DFT results

* CoPt2 in Cmcm: r²SCAN unscreened Drude plasma frequency ħω_p 4.95 eV, minimum unscreened ħω_p over polarizations 4.77 eV, LSPR quality factor −ε′/ε″ (λ = 633 nm) 0.51, solar absorptance at zero transmittance 30 %, daylight transmission at 10 nm thickness 16 %, width of the hyperbolic region 0.00 eV